Formula	System	Theory	Remark	Result
indium zinc oxide (amorphous, 2 In per 1 Zn)	O atom (of a hydroxyl; neighbours Zn at 1.91 Å (which has 4 O), In at 2.30 Å (6 O); H at 0.976 Å; 0.98 Å from the defect) at interstitial H (charge +1; as a hydroxyl; nearest metals Zn at 2.4 Å, In at 2.6 Å, In at 2.8 Å, In at 2.9 Å and In at 3.0 Å), 1 eV smearing, energy calibration from the experimental ZnO peak position	LAK with a full core hole on r2SCAN geometries	such values missed their lab check; a learned potential made the glass; the structure isn't a minimum in HSE06	E_onset (O K-edge, σ = 0.25 Mb) 532.90 eV; normalized first moment of the O K-edge XAS spectrum over 528–548 eV 539.29 eV; oxygen K-edge absorption peak energy (1st of 2 peaks) 537.3 eV; O K-edge photoabsorption peak location (no. 2 of 2) 539.8 eV
amorphous 2:1:3 indium-gallium-zinc oxide	O atom (neighbours Ga at 1.92 Å (which has 5 O), Zn at 1.98 Å (5 O), Zn at 1.98 Å (4 O), Ga at 2.14 Å (4 O); 2.7 Å from the defect) at an O vacancy (charge 0; the missing O was bonded to 1 In, 1 Ga and 2 Zn; nearest metals Ga at 1.7 Å, In at 1.9 Å, Zn at 2.0 Å, Zn at 2.6 Å and Ga at 2.8 Å), 1 eV smearing, energy calibration from the experimental ZnO peak position	r2SCAN with a full core hole	such values missed their lab check; a learned potential made the glass; it may ionize in a larger cell	E_onset (O K-edge, σ = 0.25 Mb) 531.93 eV; normalized first moment of the O K-edge XAS spectrum over 528–548 eV 539.09 eV; oxygen K-edge absorption peak energy (1st of 3 peaks) 533.3 eV; O K-edge photoabsorption peak location (no. 2 of 3) 540.2 eV; energy position of peak 3 of 3 in the O K-edge absorption spectrum 542.5 eV
amorphous 1:2:1 indium-gallium-zinc oxide	O atom (neighbours Ga at 1.85 Å (which has 4 O), Zn at 1.92 Å (4 O), In at 2.06 Å (4 O); 3.03 Å from the defect) at an O vacancy (charge 0; the missing O was bonded to 1 In, 1 Ga and 1 Zn; nearest metals Ga at 1.7 Å, Zn at 1.7 Å, In at 2.9 Å, Ga at 3.1 Å and Ga at 3.2 Å), 1 eV smearing, energy calibration from the experimental ZnO peak position	r2SCAN with half a core hole	such values missed their lab check; a learned potential made the glass; includes a lasting rearrangement of the glass	E_onset (O K-edge, σ = 0.25 Mb) 531.59 eV; normalized first moment of the O K-edge XAS spectrum over 528–548 eV 538.77 eV; oxygen K-edge absorption peak energy (1st of 3 peaks) 534.4 eV; O K-edge photoabsorption peak location (no. 2 of 3) 537.3 eV; energy position of peak 3 of 3 in the O K-edge absorption spectrum 544.6 eV
gallium zinc oxide (amorphous, 1 Ga per 2 Zn)	O atom (neighbours Ga at 1.84 Å (which has 4 O), Ga at 1.84 Å (4 O), Ga at 1.96 Å (5 O)), melt-quench model no. 4, without defects, 1 eV smearing, energy calibration from the experimental ZnO peak position	LAK with a full core hole on r2SCAN geometries	such values missed their lab check; a learned potential made the glass	E_onset (O K-edge, σ = 0.25 Mb) 532.49 eV; normalized first moment of the O K-edge XAS spectrum over 528–548 eV 539.07 eV; oxygen K-edge absorption peak energy (1st of 4 peaks) 534.1 eV; O K-edge photoabsorption peak location (no. 2 of 4) 537.0 eV; energy position of peak 3 of 4 in the O K-edge absorption spectrum 540.4 eV; photon energy of the 4th of 4 absorption maxima at the oxygen K edge 543.0 eV
indium zinc oxide (amorphous, 5 In per 1 Zn)	O atom (neighbours In at 2.03 Å (which has 6 O), In at 2.04 Å (5 O), In at 2.10 Å (5 O)), melt-quench model no. 3, without defects, 1 eV smearing, energy calibration from the experimental ZnO peak position	r2SCAN with half a core hole	such values missed their lab check; a learned potential made the glass	E_onset (O K-edge, σ = 0.25 Mb) 531.48 eV; normalized first moment of the O K-edge XAS spectrum over 528–548 eV 538.70 eV; oxygen K-edge absorption peak energy (1st of 3 peaks) 536.0 eV; O K-edge photoabsorption peak location (no. 2 of 3) 537.8 eV; energy position of peak 3 of 3 in the O K-edge absorption spectrum 546.2 eV
indium gallium oxide (amorphous, 1 In per 2 Ga)	O atom (neighbours Ga at 1.81 Å (which has 4 O), In at 2.10 Å (6 O), In at 2.11 Å (6 O); 3.83 Å from the defect) at an O vacancy (charge +2; the missing O was bonded to 1 In and 2 Ga; nearest metals Ga at 1.8 Å, Ga at 2.2 Å, In at 2.7 Å, Ga at 3.5 Å and Ga at 3.5 Å), 1 eV smearing, energy calibration from the experimental ZnO peak position	r2SCAN with a full core hole	such values missed their lab check; a learned potential made the glass; includes a lasting rearrangement of the glass	E_onset (O K-edge, σ = 0.25 Mb) 532.07 eV; normalized first moment of the O K-edge XAS spectrum over 528–548 eV 538.47 eV; oxygen K-edge absorption peak energy (1st of 2 peaks) 534.1 eV; O K-edge photoabsorption peak location (no. 2 of 2) 538.3 eV
indium gallium oxide (amorphous, 2 In per 1 Ga)	O atom (neighbours Ga at 1.90 Å (which has 4 O), In at 2.10 Å (5 O), In at 2.21 Å (5 O)), melt-quench model no. 3, without defects, 1 eV smearing, energy calibration from the experimental ZnO peak position	r2SCAN with half a core hole	such values missed their lab check; a learned potential made the glass	E_onset (O K-edge, σ = 0.25 Mb) 531.48 eV; normalized first moment of the O K-edge XAS spectrum over 528–548 eV 538.64 eV; oxygen K-edge absorption peak energy (1st of 2 peaks) 533.8 eV; O K-edge photoabsorption peak location (no. 2 of 2) 538.9 eV
amorphous InGaZnO4 of low density (5.53 g/cm³)	O atom (neighbours Ga at 1.82 Å (which has 4 O), Zn at 1.89 Å (4 O), Zn at 1.90 Å (5 O)), defect-free, quenched sample 6, 1 eV broadening, energy scale calibrated to ZnO's measured peak	r2SCAN with a full core hole	such values missed their lab check; a learned potential made the glass	E_onset (O K-edge, σ = 0.25 Mb) 532.49 eV; normalized first moment of the O K-edge XAS spectrum over 528–548 eV 538.78 eV; oxygen K-edge absorption peak energy (1st of 3 peaks) 535.1 eV; O K-edge photoabsorption peak location (no. 2 of 3) 537.4 eV; energy position of peak 3 of 3 in the O K-edge absorption spectrum 543.5 eV
amorphous In-Ga-Zn oxide (In:Ga:Zn = 1:4:1)	O atom (neighbours Ga at 1.83 Å (which has 4 O), Ga at 1.99 Å (5 O), Zn at 2.09 Å (4 O); 3.23 Å from the defect) at an O vacancy (charge 0; the missing O was bonded to 2 Ga and 1 Zn; nearest metals Zn at 1.3 Å, Ga at 1.5 Å, Ga at 2.9 Å, Ga at 3.2 Å and Ga at 3.3 Å), 1 eV broadening, energy scale calibrated to ZnO's measured peak	r2SCAN with half a core hole	such values missed their lab check; a learned potential made the glass	E_onset (O K-edge, σ = 0.25 Mb) 531.98 eV; normalized first moment of the O K-edge XAS spectrum over 528–548 eV 538.75 eV; oxygen K-edge absorption peak energy (1st of 4 peaks) 534.0 eV; O K-edge photoabsorption peak location (no. 2 of 4) 538.4 eV; energy position of peak 3 of 4 in the O K-edge absorption spectrum 540.3 eV; photon energy of the 4th of 4 absorption maxima at the oxygen K edge 544.0 eV
amorphous 2:1:1 indium-gallium-zinc oxide	O atom (neighbours Ga at 1.95 Å (which has 5 O), Zn at 2.01 Å (4 O), In at 2.14 Å (6 O), Zn at 2.17 Å (6 O)), melt-quench model no. 8, without defects, 1 eV smearing, energy calibration from the experimental ZnO peak position	r2SCAN with a full core hole	such values missed their lab check; a learned potential made the glass	E_onset (O K-edge, σ = 0.25 Mb) 532.15 eV; normalized first moment of the O K-edge XAS spectrum over 528–548 eV 538.12 eV; oxygen K-edge absorption peak energy (1st of 3 peaks) 534.9 eV; O K-edge photoabsorption peak location (no. 2 of 3) 538.7 eV; energy position of peak 3 of 3 in the O K-edge absorption spectrum 545.3 eV
indium zinc oxide (amorphous, 1 In per 5 Zn)	O atom (neighbours Zn at 1.86 Å (which has 4 O), Zn at 1.90 Å (4 O), Zn at 1.91 Å (5 O)), defect-free cell from quench 6, reconstructed into a lower-energy geometry, 1 eV spectral smearing, energy scale anchored to the experimental peak of ZnO	LAK with a full core hole on r2SCAN geometries	such values missed their lab check; a learned potential made the glass	E_onset (O K-edge, σ = 0.25 Mb) 531.51 eV; normalized first moment of the O K-edge XAS spectrum over 528–548 eV 538.69 eV; oxygen K-edge absorption peak energy (1st of 4 peaks) 534.1 eV; O K-edge photoabsorption peak location (no. 2 of 4) 536.5 eV; energy position of peak 3 of 4 in the O K-edge absorption spectrum 537.9 eV; photon energy of the 4th of 4 absorption maxima at the oxygen K edge 546.9 eV
amorphous 5:1:6 indium-gallium-zinc oxide	O atom (neighbours Ga at 1.90 Å (which has 4 O), Zn at 2.07 Å (4 O), Zn at 2.19 Å (4 O), In at 2.28 Å (5 O)), melt-quench model no. 5, without defects, 1 eV smearing, energy calibration from the experimental ZnO peak position	LAK with a full core hole on r2SCAN geometries	such values missed their lab check; a learned potential made the glass	E_onset (O K-edge, σ = 0.25 Mb) 531.81 eV; normalized first moment of the O K-edge XAS spectrum over 528–548 eV 538.02 eV; oxygen K-edge absorption peak energy (1st of 3 peaks) 533.7 eV; O K-edge photoabsorption peak location (no. 2 of 3) 536.4 eV; energy position of peak 3 of 3 in the O K-edge absorption spectrum 541.9 eV